{"compound": "Nb6MoPt", "space_group": "Pm-3", "method": "r2SCAN meta-GGA", "DOS at E_F [per eV per atom]": 1.00}
{"compound": "ScZn4", "space_group": "I4/mmm", "method": "r2SCAN meta-GGA", "DOS at E_F [per eV per atom]": 0.49}
{"compound": "Ta5Nb4Rh2", "space_group": "C2/m", "method": "r2SCAN meta-GGA", "DOS at E_F [per eV per atom]": 0.56}
{"compound": "Sc3S2", "space_group": "R-3c", "method": "r2SCAN meta-GGA", "DOS at E_F [per eV per atom]": 0.73}
{"compound": "LaVSn3", "space_group": "P63/mmc", "method": "r2SCAN meta-GGA", "DOS at E_F [per eV per atom]": 0.064}
{"compound": "RbMnPaS3", "space_group": "Cmcm", "method": "r2SCAN+rVV10", "DOS at E_F [per eV per atom]": 0.11}
{"compound": "Y5Sb4Te", "space_group": "I4/m", "method": "r2SCAN+rVV10", "DOS at E_F [per eV per atom]": 0.21}
{"compound": "Y3Cu3Zn", "space_group": "C2/m", "method": "r2SCAN meta-GGA", "DOS at E_F [per eV per atom]": 0.85}
{"compound": "Sr2P", "space_group": "R-3m", "method": "r2SCAN+rVV10", "DOS at E_F [per eV per atom]": 0.30}
{"compound": "Ca2Ag5Ga3", "space_group": "Cmc21", "method": "r2SCAN meta-GGA", "DOS at E_F [per eV per atom]": 0.37}
{"compound": "Sc3RhGa2AlGe2", "space_group": "Amm2", "method": "r2SCAN meta-GGA", "DOS at E_F [per eV per atom]": 0.28}
{"compound": "ScPd3Ga", "space_group": "Cmcm", "method": "r2SCAN meta-GGA", "DOS at E_F [per eV per atom]": 0.43}